DFT results

Crystal; Space group; System; Method; Remark; Effective Arrhenius activation energy at 300 °C for vacancy-mechanism diffusion along [010] via V_Ni, vacancy formation included [eV]; Effective Arrhenius activation energy at 300 °C for vacancy-mechanism diffusion along [010] via V_Si, vacancy formation included [eV]; Effective activation energy for diffusion along b via the Ni antisite-vacancy pair at 300 °C (formation + migration) [eV]; Effective activation energy for diffusion along b via the Si antisite-vacancy pair at 300 °C (formation + migration) [eV]; E_a^eff (Ni_i, b axis, 300 °C), formation + migration [eV]; E_a^eff (Si_i, b axis, 300 °C), formation + migration [eV]
Ni2Si; Pnma; off-stoichiometric, +0.2 at.% Si; r2SCAN + dilute-defect thermodynamics; this method missed its lab check on diffusion in compounds; 1.00; 4.72; 7.25; 1.00; 4.47; 3.42